First-principles data

Q: What does DFT-r2SCAN give for Lu2Ni3Si5 (lutetium nickel silicide) [Ibam, orthorhombic] (r2SCAN structure, axes c < a < b)?
A: The average Fermi velocity is 5.49 ×10⁵ m/s.

Q: What does DFT-r2SCAN give for an O atom (bonded to 2 Ga and 1 Zn; 3.10 Å from the defect) at interstitial H (charge -1; as a hydroxyl; nearest metals Zn at 2.4 Å, Zn at 2.4 Å, Ga at 2.6 Å, In at 2.9 Å and In at 3.5 Å) in amorphous InGaZnO4 with a low mass density of 5.24 g cm⁻³ (remark: not checked against measurements; a learned potential made the glass; it may ionize in a larger cell; metals trap two of the electrons, and in HSE06 such forms are almost never as stable as charge +1; without the cell's charged background, about 0.2 eV higher per unit of positive charge; with the core hole its sign may differ)?
A: The initial-state ΔBE(O 1s) vs. the O mean in the defect-free film is -0.01 eV and the defect-induced initial-state shift in the O 1s binding energy of the same atom is 0.03 eV.

Task: estimate the r2SCAN+rVV10 result for the polar Pca2₁ phase of ZrO2 with 3.12 cat.% Ti (stress-free, one quasi-random Zr31TiO64 cell, single domain, axis 1 the long one and 3 along the polarization as counted from fluorite) (remark: not checked against measurements).
Answer: 33 component of the piezoelectric stress tensor e -1.87 C/m², 31 component of the piezoelectric stress tensor e -2.20 C/m², 32 component of the piezoelectric stress tensor e -2.20 C/m², 15 component of the piezoelectric stress tensor e -0.37 C/m² and 24 component of the piezoelectric stress tensor e 0.71 C/m²

Q: What does DFT (LDA) give for vacancy-compensated Bi-doped HfO2 in the antipolar Pbca structure, 6.25% Bi on cation sites, 1.56% V_O on O sites (stress-free, one quasi-random Hf30Bi2O63 cell) (remark: not checked against measurements)?
A: The E − E_Pca2_1 is -12.6 meV per formula unit.

Task: estimate the DFT-PBEsol result for Mo4 cluster adsorbed on clean RuO2(110) (lowest form found, unreacted with the surface) (remark: the same calculation in r2SCAN+rVV10 missed its lab check; includes a change of the slab's own moment; rests on an intact structure that is metastable against reacting with the surface; the slab's magnetism may be an artefact; the flat form isn't level).
Answer: energy released per atom when isolated adatoms aggregate into the cluster (positive if exothermic) 0.79 eV and ΔE for detaching one adatom to infinite separation on the surface 0.39 eV

Task: estimate the DFT-PBEsol result for randomly placed Ge atoms on Si sites in NiSi [Pnma] (12.0 per 100 lattice sites, or 24% of the Si sites).
Answer: volumetric mass density 6.66 g/cm^3 and ΔV/V0 vs. the defect-free crystal with equal site count (uncertainty ≥ 0.5 percentage points) 2.6 %

Q: What does r2SCAN+rVV10 give for an isolated slab of 6 cation layers cut parallel to the (001) plane of β-Ga2O3 (space group C2/m) (indexed on a 12.2 × 3.0 × 5.8 Å cell, at -2% biaxial strain, bare) (remark: not checked against measurements)?
A: The average bond length in cation layer 1 from the surface (averaged over both surfaces) is 1.878 angstrom, the average bond length in cation layer 2 from the surface (averaged over both surfaces) is 1.902 angstrom and the average bond length in cation layer 3 from the surface (averaged over both surfaces) is 1.928 angstrom.

Task: estimate the PBEsol ΔSCF on r2SCAN+rVV10 geometries result for an O atom (bonded to C) of intact adsorbed CO on hydroxylated monoclinic HfO2(-111), with 2.3 terminal OH and 2.3 bridging OH per nm² (coverage 0.76 per nm²) (remark: its lab check passed, but had no case like this; less sure, as electrons probably drifted into a level that the hole pulls down).
Answer: EB(O 1s) (adsorbate-free surface E_vac = 0, calibrated to one experimental line) 540.32 eV and ΔBE(O 1s) vs. the substrate peak 4.97 eV

Q: What does r2SCAN+rVV10 give for an isolated slab with 4 metal-atom layers built from bulk ferroelectric Pca21 Hf0.5Zr0.5O2 in the (010) orientation (polar axis c, Hf and Zr in alternate planes, with 2 × (O replaced by 2 F) on each face per 27 Å² cell) (remark: not checked against measurements; it may have no barrier to the lower form; only metastable)?
A: The interlayer relaxation between cation layers 1 and 2 relative to the bulk (numbered from the surface with the higher vacuum level) is -0.8 %, the interlayer relaxation between cation layers 2 and 3 relative to the bulk (numbered from the surface with the higher vacuum level) is -1.1 % and the interlayer relaxation between cation layers 3 and 4 relative to the bulk (numbered from the surface with the higher vacuum level) is 8.7 %.

Q: What does r2SCAN on r2SCAN+rVV10 geometries give for an O atom (in CH3O; bonded to C, and to Si of the surface) of reacted SiPh(OMe)3 (split into C8H11O2Si (on O) and CH3O (on Si)) on dehydrated amorphous SiO2 with strained, exposed Si sites and 1.4 free OH/nm² (coverage 0.69 per nm²) (remark: one small patch, and a learned potential made the glass; the surface is metastable, as it has a lower form; other products may be lower)?
A: The ground-state partial charge on O from Bader analysis is -1.38 e, the atoms-in-molecules (AIM) charge on O with the core vacancy present and its charge counted is -0.77 e and the change in adsorbate Bader electron population from the ground state to the core-hole state (overestimates electron transfer) is 0.15.

Q: What does optB88-vdW//rev-vdW-DF2 give for an adlayer of CH3O on Ru/Si-terminated CsCl-type RuSi(110) (0.97 nm² cell) (remark: not checked against measurements)?
A: The ΔEf per adsorbate at θ = 1.0 nm⁻² (ref. CH4(g), H2O(g), H2(g)) is 0.40 eV, the ΔEf per adsorbate at θ = 2.1 nm⁻² (ref. CH4(g), H2O(g), H2(g)) is 0.44 eV, the ΔEf per adsorbate at θ = 4.1 nm⁻² (ref. CH4(g), H2O(g), H2(g)) is 0.45 eV, the ΔEf per adsorbate at θ = 5.1 nm⁻² (ref. CH4(g), H2O(g), H2(g)) is 0.48 eV, the ΔEf per adsorbate at θ = 6.2 nm⁻² (ref. CH4(g), H2O(g), H2(g)) is 0.45 eV and the ΔEf per adsorbate at θ = 8.2 nm⁻² (ref. CH4(g), H2O(g), H2(g)) is 0.50 eV.

Task: estimate the transition-state theory on rev-vdW-DF2//r2SCAN+rVV10 result for the reaction H* + H* → H2(g) (recombinative desorption) at neighbouring atoms of two dimers in one row (Ge-H and Ge-H) on otherwise clean Si(001)-2×1, with its top three layers of Ge (2.36 nm² cell) (remark: r2SCAN+rVV10 missed its lab check on barriers; a state with two lone dangling bonds may have a lower, spin-polarized form).
Answer: log10[k(400 °C)/s⁻¹] 5.6, log10[k(600 °C)/s⁻¹] 7.6, log10[k(800 °C)/s⁻¹] 8.8 and log10[k(1000 °C)/s⁻¹] 9.7

Q: What does ωB97M-V//ωB97X-D3(BJ) give for gaseous furan?
A: The energy of the optimised cation relative to the vertically ionised molecule is -0.20 eV.

Task: estimate the r2SCAN+rVV10 result for a surface Al atom (bonded to 4 O, and to F of the adsorbate; 2.4 Å below the adsorbate-free surface's top heavy atom) beside intact adsorbed HF on bare a-Al2O3 surface (coverage 0.90 per nm²) (remark: one small patch, and a learned potential made the glass; at best metastable, as a reacted form is lower).
Answer: length of the shortest aluminum–oxygen bond 1.77 angstrom, longest Al–O bond 1.90 angstrom and Al–F bond length to the adsorbate 2.06 angstrom

Q: What does harmonic transition-state theory on RPBE//rev-vdW-DF2 give for the step in which adsorbed NH3 and adsorbed Br react to give adsorbed NH2 and adsorbed HBr on Al/Sc-terminated Al3Sc(111)?
A: The log10 of the forward rate coefficient in s⁻¹ per surface site at 200 °C, for unit coverages of the reactants is -4.5, the log10 of the forward rate coefficient in s⁻¹ per surface site at 300 °C, for unit coverages of the reactants is -1.7, the log10 of the forward rate coefficient in s⁻¹ per surface site at 400 °C, for unit coverages of the reactants is 0.2 and the log10 of the reverse rate constant in s⁻¹ at 300 °C, per site at unit coverages is 10.4.

Task: estimate the r2SCAN on r2SCAN+rVV10 geometries result for the reaction Si-Si + H2O → Si-OH + H-Si of one molecule with one Si-Si bond in glassy SiO_x at x = 1.75 (Si40O70 structural model) (at one 2.29 Å bond picked for a low transition state and as typical, with the attacked Si bonded to 3 O and 1 Si, and the leaving Si to 3 O and 1 Si at angles of 100°, 109° and 120° to the bond) (remark: not checked against measurements; the glass is a bond-switching model).
Answer: reactant complex energy with respect to the isolated molecule and the empty glass 0.41 eV

Q: What does transition-state theory on rev-vdW-DF2//r2SCAN+rVV10 give for aniline adsorbed on wz-CoO(0001) with 5.7 bridging OH nm⁻², as a model of the native oxide on cobalt (1.40 nm² cell, gas at 10 Pa) (remark: not checked against measurements; includes a rearrangement of the surface; this method nearly closes the oxide's gap)?
A: The common logarithm of the fraction of sites occupied by the intact molecule at equilibrium at 250 °C, disregarding reactions is -0.9.

Task: estimate the DFT-r2SCAN result for HfNiGe (hafnium nickel germanide) [Pnma, orthorhombic] (r2SCAN structure, axes b < a < c).
Answer: G/A (ballistic) across (001) 0.0611 ×10¹⁵ S/m², G/A (ballistic) across (100) 0.0442 ×10¹⁵ S/m², G/A (ballistic) across (010) 0.0775 ×10¹⁵ S/m², G/A (ballistic) across (110) 0.0720 ×10¹⁵ S/m², G/A (ballistic) across (101) 0.0573 ×10¹⁵ S/m² and G/A (ballistic) across (011) 0.0750 ×10¹⁵ S/m²

Task: estimate the rev-vdW-DF2 result for conversion of surface-bound cyclo[C(C(CH)(CH3))CHCHC(CH3)CHCH] to cyclo[C(C(CH)(CH3))CHCHC(CH2)CHCH] by O adatoms, with OH* as co-product, on Ru(10-11) (remark: this method missed its lab check).
Answer: ETS − EIS, with the reactants adsorbed separately as the initial state 1.11 eV

Task: estimate the r2SCAN+rVV10//rev-vdW-DF2 result for HCN(ads) → CN(ads) + H(ads) on CoAl(110) with mixed Al/Co termination (remark: not checked against measurements; the slab's lower magnetic state isn't used).
Answer: reaction energy at infinite separation of the adsorbed species -0.03 eV

Q: What does r2SCAN on r2SCAN+rVV10 geometries give for a surface Al atom (bonded to 3 N, and to Cl of the adsorbate; level with the adsorbate-free surface's top heavy atom; Al-N 1.79 to 1.90 Å, Al-adsorbate Cl 2.32 Å; one of 2 alike) beside intact adsorbed TiCl4 on clean AlN(10-10) surface (coverage 1.08 per nm²) (remark: partly dissociated, with a bond stretched by over 18%)?
A: The ground-state partial charge on Al from Bader analysis is 2.39 e and the atoms-in-molecules (AIM) charge on Al with the core vacancy present and its charge counted is 2.62 e.

Task: estimate the LAK on r2SCAN geometries result for an In atom (bonded to 5 O; to 4 O without the defect; 3.06 Å from the defect) at interstitial H (charge +1; as a hydroxyl; nearest metals In at 2.6 Å, Ga at 2.6 Å, In at 2.8 Å, In at 3.1 Å and In at 3.1 Å) in amorphous In-Ga-Zn oxide (In:Ga:Zn = 3:2:1) (remark: such values missed their lab check, which had only other elements; a learned potential made the glass; includes a lasting rearrangement of the glass).
Answer: ¹¹⁵In nuclear quadrupole coupling constant (C_Q) -238 MHz

Q: What does CCSD(T)//ωB97X-D3(BJ) give for gaseous CrO2Br2 (name: dibromodioxochromium) (remark: not checked against measurements; a large triples correction)?
A: The vertical electron affinity EA_v is 3.15 eV.

Q: What does PBEsol on r2SCAN geometries give for cobalt diffusing by the vacancy mechanism in molybdenum monocarbide [P-6m2, hexagonal] (on C's site, paired with a vacancy of C) (remark: not checked against measurements)?
A: The solute–vacancy binding energy (positive = attractive) is 0.71 eV.